Simulation summary

compound & case & theory & net magnetization [μ_B/atom] & measured \\
\hline
cubic perovskite NiTlF3 & +2% equibiaxial strain in (110) & MS1 & 0.00 & unstrained NiTlF3 (6H, P63/mmc): saturation moment per atom = 0.084 μB (77 K) \\